DFT results

transition-state theory on optB88-vdW//r²SCAN+rVV10 gives the reaction toluidine → C7H8N* + H* (by C-H scission, on the surface's metal atoms; toluidine = p-toluidine) on bare TiN(100) (1.16 nm² cell, gas at 10 Pa) (remark: r2SCAN+rVV10 missed its lab check on sticking probabilities) an Arrhenius parameter E$_a$ for the rate constant from the adsorbed state at 250 °C of 1.47 eV, a common logarithm of the forward reaction rate coefficient (per second, from the adsorbed state) at 250 °C of -1.0, a log10 of the backward rate constant (s⁻¹) at 250 °C of 7.1 and a log10 of the reaction probability per impingement at T = 250 °C of -6.0.

transition-state theory on r²SCAN+rVV10 predicts that the reaction O-H* + Mo(NtBu)2(NMe2)2 → O-Mo(NtBu)2(NMe2)* + HNMe2 (Mo(NtBu)2(NMe2)2 = bis(tert-butylimido)bis(dimethylamido)molybdenum) at a full inhibitor layer of (dimethylamino)trimethylsilane (bound by SiMe3(NMe2) + H* → SiC3H9* + C2H7N; 2.8 per nm²), less one molecule per cell, on a-SiO$_2$ with a surface OH coverage of 4.1 per nm² (in-plane cell area 1.45 nm², pressure of the gas 10 Pa) (remark: not checked against measurements; one patch of a glass that a learned potential made; the slab has a lower form; with estimated vibrations) has an Arrhenius parameter E$_a$ for the rate constant from the adsorbed state at 250 °C of 0.16 eV, a log10 of the frequency factor for reaction of the adsorbed molecule in s⁻¹ at 250 °C of 11.3, a common logarithm of the forward reaction rate coefficient (per second, from the adsorbed state) at 250 °C of 9.8, a log10 of the backward rate constant (s⁻¹) at 250 °C of 8.4 and a log10 of the reaction probability per impingement at T = 250 °C of -3.9.

transition-state theory on optB88-vdW//r²SCAN+rVV10 predicts that the reaction N-H* + Mo(NtBu)2(NMe2)2 → N-Mo(NtBu)2(NMe2)* + HNMe2 (Mo(NtBu)2(NMe2)2 = bis(tert-butylimido)bis(dimethylamido)molybdenum) at a full inhibitor layer of acetic acid (bound by AcOH + NH2* → C2H3O2* + NH3; 4.3 per nm²) on amorphous Si$_3$N$_4$ with 4.3×10¹⁴ cm⁻² NH$_2$ and 4.3×10¹⁴ cm⁻² NH (in-plane cell area 1.16 nm², pressure of the gas 10 Pa) (remark: not checked against measurements; an unconfirmed saddle; crowded by its periodic images; its edge-sharing tetrahedra may be unusually reactive; one patch of a glass that a learned potential made; the slab has a lower form; with estimated vibrations) has an Arrhenius parameter E$_a$ for the rate constant from the adsorbed state at 250 °C of 2.15 eV and a common logarithm of the forward reaction rate coefficient (per second, from the adsorbed state) at 250 °C of -10.1.

transition-state theory on rev-vdW-DF2//r²SCAN+rVV10 predicts that the reaction Ru(EtCp)(dmpd) → C14H19Ru* + H* (by C-H scission; Ru(EtCp)(dmpd) = (2,4-dimethylpentadienyl)(ethylcyclopentadienyl)ruthenium) at a full inhibitor layer of butanethiol (bound by BuSH → C4H9S* + ½ H2; 5.7 per nm²) on bare Ru(0001) (1.57 nm² cell, gas at 10 Pa) (remark: not checked against measurements; a surface atom is drawn up, over an unknown barrier; from a constrained structure, not a true saddle; with estimated vibrations) has an Arrhenius parameter E$_a$ for the rate constant from the adsorbed state at 250 °C of 5.26 eV, a common logarithm of the forward reaction rate coefficient (per second, from the adsorbed state) at 250 °C of -36.6 and a log10 of the reaction probability per impingement at T = 250 °C of -52.4.

transition-state theory on optB88-vdW//r²SCAN+rVV10 predicts that the reaction Ru(EtCp)2 → C14H17Ru* + H* (by C-H scission; Ru(EtCp)2 = bis(ethylcyclopentadienyl)ruthenium) at a full inhibitor layer of pyridine (bound by pyridine → C5H4N* + ½ H2; 4.7 per nm²) on bare W(110) (1.48 nm² cell, gas at 10 Pa) (remark: not checked against measurements; the inhibitors move aside, over an unknown barrier; with estimated vibrations) has an Arrhenius parameter E$_a$ for the rate constant from the adsorbed state at 250 °C of 1.92 eV, a common logarithm of the forward reaction rate coefficient (per second, from the adsorbed state) at 250 °C of -5.9, a log10 of the backward rate constant (s⁻¹) at 250 °C of 7.3 and a log10 of the reaction probability per impingement at T = 250 °C of -16.6.

transition-state theory on r²SCAN+rVV10 gives the reaction [C6H5O]* + MoCl5 → Cl* + [C6H5O]MoCl4 at a full inhibitor layer of phenol (bound by phenol + OH* → C6H5O* + H2O; 3.6 per nm²) on a-Al$_2$O$_3$ with a surface OH coverage of 7.2 per nm² (in-plane cell area 1.11 nm², pressure of the gas 10 Pa) (remark: not checked against measurements; from a constrained structure, not a true saddle; one patch of a glass that a learned potential made; the constraint may raise the top; the products lie above the transition state; the slab has a lower form; with estimated vibrations) an Arrhenius parameter E$_a$ for the rate constant from the adsorbed state at 400 °C of 0.87 eV, a log10 of the frequency factor for reaction of the adsorbed molecule in s⁻¹ at 400 °C of 10.3, a common logarithm of the forward reaction rate coefficient (per second, from the adsorbed state) at 400 °C of 3.8 and a log10 of the reaction probability per impingement at T = 400 °C of -8.7.

transition-state theory on r²SCAN+rVV10 predicts that the reaction MoO2Br2 → MoO2Br* + Br* at a full inhibitor layer of (dimethylamino)trimethylsilane (bound by SiMe3(NMe2) → SiC5H14N* + ½ H2; 2.0 per nm²) on bare (110) face of molybdenum (in-plane cell area 1.54 nm², pressure of the gas 10 Pa) (remark: not checked against measurements; other bonds change too; the inhibitors move aside, over an unknown barrier; with estimated vibrations) has an Arrhenius parameter E$_a$ for the rate constant from the adsorbed state at 400 °C of 0.64 eV, a log10 of the frequency factor for reaction of the adsorbed molecule in s⁻¹ at 400 °C of 13.2, a common logarithm of the forward reaction rate coefficient (per second, from the adsorbed state) at 400 °C of 8.4, a log10 of the backward rate constant (s⁻¹) at 400 °C of 7.4 and a log10 of forward reaction events per site per second at 400 °C, disregarding the reverse reaction of 4.1.

transition-state theory on HSE06-D3(BJ)//r²SCAN+rVV10 predicts that the reaction Ru(tmm)(CO)3 → Ru(tmm)(CO)2* + CO (Ru(tmm)(CO)3 = tricarbonyl(trimethylenemethane)ruthenium) at a full inhibitor layer of ethanol (bound by EtOH + OH* → C2H5O* + H2O; 5.9 per nm²), less one molecule per cell, on a-HfO$_2$ with a surface OH coverage of 6.7 per nm² (in-plane cell area 1.19 nm², pressure of the gas 10 Pa) (remark: not checked against measurements; one patch of a glass that a learned potential made; with estimated vibrations) has an Arrhenius parameter E$_a$ for the rate constant from the adsorbed state at 250 °C of 2.46 eV, a common logarithm of the forward reaction rate coefficient (per second, from the adsorbed state) at 250 °C of -10.5, a log10 of the backward rate constant (s⁻¹) at 250 °C of 11.2, an Arrhenius activation energy for desorption of the gaseous product at 250 °C of 0.33 eV, a log10 of the desorption rate constant of the gaseous product in s⁻¹ at 250 °C of 10.7 and a log10 of the reaction probability per impingement at T = 250 °C of -23.2.